DFT results

We ran DFT (r2SCAN) on an O atom (bonded to 1 In, 1 Ga and 2 Zn at 1.90 to 2.16 Å) in amorphous oxide with a metal composition of In:Ga:Zn = 1:3:2 (undefected host, quenched structure no. 5) (remark: such values missed their lab check; a learned potential made the glass) and found that its NQCC C_Q for ¹⁷O is 3.01 MHz and its electric field gradient asymmetry parameter is 0.19.